First-principles data

Compound & Symmetry & System & Theory & Remark & Result \\
\hline
ZrSiO4 & I41/amd & La on Zr's site, charge +1, spin 1, about C1 symmetry, nucleus: O with 1 Si at 1.66 Å and 2 Zr at 2.20 to 2.30 Å, 2.26 Å from the atom with the most spin & HSE06 hybrid DFT & the defect's images may have set the spin's place; the sign means little, as η is near 1 & ¹⁷O quadrupolar coupling constant C$_{Q}$ 4.18 MHz; EFG asymmetry parameter η 0.94 \\
atomic I coadsorbed with Cp on Ir(111) (Cp preadsorbed at 1.9 per nm²) & - & cell cross-section 1.61 nm^2 & r2SCAN+rVV10//rev-vdW-DF2 & the same calculation in rev-vdW-DF2 missed its lab check on clean surfaces; the layer has a lower arrangement that the search missed & surface binding energy of the adsorbate, E$_{b}$ (negative if bound) -3.17 eV \\
cleavage of HI* to H* + I* on Rh(111) with a preadsorbed Cl adlayer of areal density 7.0 nm⁻² & - & cell cross-section 1.01 nm^2 & optB88-vdW//rev-vdW-DF2 & the same calculation in rev-vdW-DF2 missed its lab check on clean surfaces' barriers; any barrier to entering the layer is left out & apparent activation barrier, referenced to the gas-phase reactant -0.20 eV \\
perovskite BaZrO$_{3}$ containing 1 Ba vacancy and 2 interstitial H per 8 formula units & - & lowest-total-energy arrangement found, relaxed lattice and positions, Pmm2, c ≥ b ≥ a in pseudocubic axes & DFT (PBEsol) & the same calculation in PBEsol on the r2SCAN+rVV10 structure missed its lab check & optical dielectric constant ε$_{opt}$ (E ∥ a) 4.80; high-frequency relative permittivity ε$_{∞}$ in the b direction 4.82; high-frequency dielectric constant along c 4.59 \\
H_i near the o-HfO$_{2}$(100)/a-Al$_{2}$O$_{3}$ interface & - & 6.3 Å into the orthorhombic HfO2 from interface 2, bonded to 1 O at charge +1, bonded to 2 Hf at charge -1, Fermi level at the VBM of orthorhombic HfO2, against H2 molecules & HSE06 hybrid DFT & one site in one model; its depth differs with its charge; not checked against measurements & formation energy of the +1 charge state -2.82 eV \\
atomic Cl adsorbed on Si-terminated tetragonal WSi2(112) precovered with 14.5 O per nm² & - & 1.24 nm² cell & RPBE//rev-vdW-DF2 & the same calculation in rev-vdW-DF2 missed its lab check on clean surfaces; the surface itself rearranges; the layer rearranges into a higher form than its reference, and a lower one may exist; the layer has a lower arrangement that the search missed; may include a further rebuilding of the surface & surface binding energy of the adsorbate, E$_{b}$ (negative if bound) -3.43 eV; adsorption energy relative to that on the clean surface (positive = destabilized) 0.06 eV \\
orthorhombic (Pca2_1) Hf$_{0.5}$Zr$_{0.5}$O$_{2}$(001) ferroelectric capacitor with Mo(110) electrodes at zero bias & - & film 8 cation planes thick, ordered alloying, bcc Mo at the film's in-plane lattice constant, sharp monodomain, cubic fluorite reference for P, Ru monolayer substituting the top electrode's film-side first plane & PBEsol on r2SCAN+rVV10 geometries & not checked against measurements; an electrode reconstructed & Φ$_{Bn}$(P↑) − Φ$_{Bn}$(P↓), averaged over both interfaces 0.45 eV; excess energy of the P↑ state over the P↓ state -0.73 J/m² \\
gas-phase dissociative ionization e⁻ + Cu(acac)(PMe3) → Cu(acac)⁺ + PMe3 + 2 e⁻ & - & acac: acetylacetonato & PBE0-D3(BJ)//ωB97X-D3(BJ) & not checked against measurements; the double hybrid and the other functionals disagree & reaction threshold energy from thermochemistry at 0 K 9.35 eV \\
3C-silicon carbide & - & C–O complex (CSi–OC), 3C, charge state +1, S = 1/2, approx. C_3v symmetry & PBEsol on HSE06 geometries & - & summed spin population Σρ(C) 0.46 electrons; summed spin population Σρ(O) 0.01 electrons; summed spin population Σρ(Si) 0.52 electrons \\
rutile GeO2 & P42/mnm & Ru on Ge's site, charge 0, spin 1, about D2h symmetry, nucleus: O with 3 Ge at 1.87 to 1.92 Å, 3.46 Å from the atom with the most spin, mean of 4 alike & PBEsol on HSE06 geometries & - & a$_{iso}$(¹⁷O) -2.17 MHz; ¹⁷O anisotropic hfi parameter (A∥ − a)/2 -0.35 MHz; ¹⁷O quadrupolar coupling constant C$_{Q}$ 7.77 MHz; N↑ − N↓ in the atom's Voronoi cell 0.004 electrons \\
TiSi$_{2}$O$_{6}$ glass & - & one HCl molecule & transition-state theory on PBE0-D3(BJ) on r2SCAN+rVV10 geometries & not checked against measurements; a learned potential made the glass; may hold only below about 10^5 Pa; for the intact gas, which may also react with the glass; uncertain by an order of magnitude or more; a real film may be far more permeable; in some cells counted from a lower form of the glass & base-10 logarithm of the dilute-gas permeability P in mol/(m s Pa) at 25 °C, median across 5 cells -41.3 \\
substitutional Ga on the Si site near the interface of SiO$_{2}$ on the polar faces of GaN & - & 3.5 Å into the amorphous SiO2 from interface 1, the Ga face, (0001), of GaN against SiO2, at a site bonded to 4 O, Fermi level at the VBM of GaN, against α-Ga and Si & HSE06 hybrid DFT & one site in one model; a hybrid's energy for a metal is a doubtful reference; not checked against measurements & formation energy of the 0 charge state 5.96 eV; formation energy of the -1 charge state 6.49 eV \\
wurtzite ZnO with Sc replacing Zn at the 180° domain wall on (21-30) & - & array of kinks spaced 2.5 cells apart on an IDB*, wall moves as the kinks move, defect of charge +1, wall area 89 Å²/defect & r2SCAN+rVV10 & not checked against measurements; uncorrected for its images' field, which can attract the wall & ΔE‡ of the domain-wall step through the defect, easier direction 0.201 eV; migration barrier for the domain-wall step through the defect, harder direction 0.202 eV; highest overall energy barrier for domain-wall motion past the defect in the easier direction 0.553 eV; highest overall energy barrier for domain-wall motion past the defect in the harder direction 0.553 eV \\
B replacing Si at the Σ3 (111)[1-10] symmetrical tilt grain boundary in C1 NiSi$_{2}$ & - & area per solute atom of 0.88 nm² & r2SCAN meta-GGA & not checked against measurements & Δ(2γ_int) per solute atom in the Rice-Wang model, solute in the as-cleaved position (negative = embrittling) -0.08 eV; work of separation with solute minus that without, per area (solute not moved to another surface site after cleavage) -0.01 J/m²; surface binding energy of the solute with respect to a substitutional site in bulk NiSi$_{2}$, solute left in place on cleavage, negative for binding -0.04 eV \\
α-cristobalite SiO2(101) with 4.9 single silanols per nm² & - & band of the Si-O stretch of OH bonded to Hf and Si (one mode per cell) at the reacting site before the step O-HfCl3* + H → O-HfCl2* + HCl (earlier: HfCl4 binds at O-H and loses Cl as HCl), 1.6 nm² cell & r2SCAN+rVV10 & not checked against measurements; less sure, as it couples to atoms that were held & IR intensity per cell with the field normal to the surface 37 km/mol \\
gas-phase ion-pair formation e⁻ + SeMe(SMe) → SeMe⁻ + SMe⁺ (rearranged) + e⁻ & - & - & r2SCAN-D4//ωB97X-D3(BJ) & not checked against measurements & reaction threshold energy from thermochemistry at 0 K 8.67 eV \\
O vacancy near the interface of amorphous HfO$_{2}$ on monolayer MoS$_{2}$ & - & 2.1 Å into the amorphous HfO2 from interface 1, total charge +1, reaction: H in the O vacancy → the vacancy + H on a nearby anion & HISS + transition-state theory with a kT/h prefactor & one path at one site in one model; the path may cross electronic states; may include a change elsewhere in the stack; not checked against measurements & log10 of the ZPE-corrected forward rate constant in s⁻¹ at 125 °C -21.0; log10 of the ZPE-corrected forward rate constant in s⁻¹ at 400 °C -6.9 \\
monoclinic HfO2 & P21/c & Lu on Hf's site next to Lu on Hf's site, net spin 1 μB at charge -1 and 0 μB at charge -2, in a metastable form at charge -1 & DD-r2SCAN + one-dimensional multiphonon theory with HSE06 coupling & one charge is never the lowest (negative U); the pair isn't bound at some charges; the carrier changes its orbital on the way; the host also self-traps holes; from an extrapolated curve; near or past the s-wave limit, so it only shows fast capture; such values missed their lab check badly, and real capture can be far faster & σ$_{p}$ (direct multiphonon, 300 K, q = -2) 6.7e-12 cm² \\
Al(CH$_{3}$)$_{3}$* → Al(CH$_{3}$)$_{2}$* + CH$_{3}$* on Mo(110) precovered with 6.2 O atoms/nm² & - & cell cross-section 1.12 nm^2 & optB88-vdW//rev-vdW-DF2 & the same calculation in rev-vdW-DF2 missed its lab check on clean surfaces' barriers & apparent activation barrier, referenced to the gas-phase reactant -1.22 eV \\
cubic GaP (gallium phosphide) & F-43m & interstitial Li at the P core of the 90° Shockley partial, Burgers vector 1/6⟨112⟩, line along ⟨110⟩, glide plane (111), core structure: glide set, with the double-period reconstruction, one defect per 15.4 Å of line & HSE06 on r2SCAN geometries & the same calculation in r2SCAN missed its lab check in Si; includes the potential of a charged line, which depends on the cell & segregation energy to the dislocation with E$_{F}$ at VBM + 0.52 eV, sign chosen so that positive means attraction -0.07 eV; segregation energy to the dislocation with E$_{F}$ at VBM + 1.48 eV, sign chosen so that positive means attraction 1.36 eV \\
silicon-I & - & C–Cr complex (C$_{Si}$–Cr$_{i}$), total magnetic moment 5 μB for q = +1 and 4 μB for q = 0, metastable configuration at q = 0 & r2SCAN meta-GGA & the pair isn't bound at some charges; this method missed its lab check & ε(0/+) − E$_{v}$ 0.58 eV; E$_{c}$ − ε(0/+) 0.19 eV \\
V2AlC & P63/mmc & Cl migration by the interstitial mechanism, at the highest saddle for diffusion in three dimensions, Cl next to 6 V, host C displaced off the lattice sites & r2SCAN meta-GGA & rough, from a coarse k-mesh & relaxation volume 19.0 Å³ \\
O-deficient Mg-doped monoclinic HfO$_{2}$ (P21/c), 3.12% of cations replaced by Mg, 1.56% of O sites vacant to balance the dopant and 1.56% more vacant and uncompensated & - & unstressed, disorder represented by a single Hf$_{31}$MgO$_{62}$ quasirandom cell & DFT-LDA & not checked against measurements & total energy difference with respect to the polar Pca2_1 polymorph -42.0 meV per formula unit \\
beta-silicon nitride & - & C at an interstitial site (C$_{i}$), q = -2, w/o free-carrier scattering, directional avg. & HSE06 (partly with r2SCAN force constants) + T-matrix and Boltzmann transport & the same calculation in r2SCAN missed its lab check on dopants that give free carriers; the defect's scattering is probably a little low; this method makes the pure crystal's conductivity far too high & phonon thermal conductivity at 300 K and a defect density of 1 × 10¹⁷ cm⁻³ 204 W/m·K; κ$_{lat}$(300 K) at a defect concentration of 1×10¹⁸ cm⁻³ 200 W/m·K; κ$_{L}$ at 300 K with 1 × 10¹⁹ defects/cm³ 171 W/m·K; κ$_{L}$ at 300 K with 1 × 10²⁰ defects/cm³ 86.5 W/m·K \\